{"formula": "(11-20)-oriented Cd2SSe surface", "sg": "P3m1", "case": "thickness t = 4.3 Å", "xc": "PBE+D3(BJ)", "IP [eV]": 6.11}
{"formula": "wolframite-type WZnO4", "xc": "LAK", "calculated energy band gap [eV]": 3.27}
{"formula": "(010)-oriented ZnMg5O6 surface", "sg": "Cmmm", "case": "thickness t = 19.0 Å", "xc": "PBEsol+D3(BJ)", "IP [eV]": 4.29}
{"formula": "(001)-oriented PdTe2 surface", "sg": "Pa-3", "case": "thickness t = 6.6 Å", "xc": "PBE", "electron affinity χ [eV]": 4.69}